* NH₂/H-terminated Si(100)-(2×1) (one of each per dimer, all NH₂ on the same side of the dimer row), reaction MoOCl4 → MoCl4* + O*, 1.18 nm² surface unit cell: HSE06-D3(BJ)//r2SCAN+rVV10 (remark: r2SCAN+rVV10 missed its lab check on barriers; an electron probably moves on adsorption) activation barrier relative to the adsorbed state 0.88 eV
* clean TiN (100) facet, reaction [C4H7O2]* + Ru(tmm)(CO)3 → [C4H7O2]Ru(tmm)(CO)2* + CO (Ru(tmm)(CO)3 = tricarbonyl(trimethylenemethane)ruthenium) at a full inhibitor layer of butanoic acid (bound by nPrCOOH → C4H7O2* + ½ H2; 5.6 per nm²), 1.78 nm² surface unit cell: rev-vdW-DF2//r2SCAN+rVV10 (remark: not checked against measurements; from a constrained structure, not a true saddle; its electronic state is in doubt) activation barrier relative to the adsorbed state 7.69 eV
* disordered RuO₂/Ru(0001) with 3.8 OH nm⁻², a stand-in for ruthenium's native oxide, reaction C4H9S* → C4H8 + S* + H* at a full inhibitor layer of butanethiol (bound by BuSH + OH* → C4H9S* + H2O; 3.8 per nm²), 1.57 nm² surface unit cell: optB88-vdW//r2SCAN+rVV10 (remark: r2SCAN+rVV10 missed its lab check on layers' densities and losses; its electronic state is in doubt; one patch of a glass that a learned potential made) activation barrier 1.65 eV, energy change of reaction, with the products still adsorbed 0.87 eV, reaction energy with products at infinite separation 1.73 eV, desorption energy of the gaseous by-product 0.86 eV
* clean C54-TiSi₂(001) surface, reaction C4H9S* → C4H9* + S* at a full inhibitor layer of butanethiol (bound by BuSH → C4H9S* + H*; 5.1 per nm²), 1.57 nm² surface unit cell: optB88-vdW//r2SCAN+rVV10 (remark: r2SCAN+rVV10 missed its lab check on layers' densities and losses; the slab has a lower form) activation barrier 0.97 eV
* NH₂/NH-terminated amorphous Si₃N₄ (4.3 NH₂/nm², 4.3 NH/nm²), reaction N-H* + Cu(dmap)2 → N-Cu(dmap)* + Hdmap (Cu(dmap)2 = bis(1-dimethylamino-2-propoxo)copper), 2.33 nm² surface unit cell: HSE06-D3(BJ)//r2SCAN+rVV10 (remark: r2SCAN+rVV10 missed its lab check on barriers; its edge-sharing tetrahedra may be unusually reactive; one patch of a glass that a learned potential made; the slab has a lower form) activation barrier relative to the adsorbed state 0.73 eV, E_TS relative to the separated reactants -0.74 eV
* (2×1) oxygen-covered Mo(110) surface (½ ML in threefold sites), reaction HfCp(NMe2)3 → C11H22HfN3* + H* (by C-H scission, on the surface's metal atoms; HfCp(NMe2)3 = (cyclopentadienyl)tris(dimethylamido)hafnium), 1.12 nm² surface unit cell: rev-vdW-DF2//r2SCAN+rVV10 (remark: r2SCAN+rVV10 missed its lab check on barriers; a lower path may exist; crowded by its periodic images; other bonds change too) activation barrier relative to the adsorbed state 0.67 eV
* a-Ta₂O₅ (4.7 OH/nm²) bearing O-MoO₂Br* from O-H* + MoO₂Br₂ → O-MoO₂Br* + HBr, reaction MoO2Br* + H2 → MoHOBr(OH)*, 1.27 nm² surface unit cell: ωB97M-V//r2SCAN+rVV10 (remark: not checked against measurements; one patch of a glass that a learned potential made; the precursor's own reaction is doubtful; the reference surface relaxed to a lower form; the slab has a lower form) activation barrier relative to the adsorbed state 1.74 eV, E_TS relative to the separated reactants 1.62 eV, reaction energy with the products still adsorbed, referenced to the separated reactants 0.39 eV
* a-WO₃ with 4.1 OH/nm² (W native oxide model), reaction C4H10O3P* + H2 → BuPO3H2 + H* at a full inhibitor layer of butylphosphonic acid (bound by BuPO3H2 + OH* → PC4H10O3* + H2O; 1.4 per nm²), 1.46 nm² surface unit cell: optB88-vdW//r2SCAN+rVV10 (remark: r2SCAN+rVV10 missed its lab check on layers' densities and losses; a lower path may exist; one patch of a glass that a learned potential made) activation barrier relative to the adsorbed state 2.27 eV, E_TS relative to the separated reactants 2.14 eV